Calculated properties

formula & lab value & functional & elastic constant C33 [GPa] & elastic constant C44 [GPa] & elastic constant C66 [GPa] \\
\hline
body-centered cubic Na & C44 = 4.2 GPa (300 K) & optB88-vdW & 8.8 & 6.3 & 6.3 \\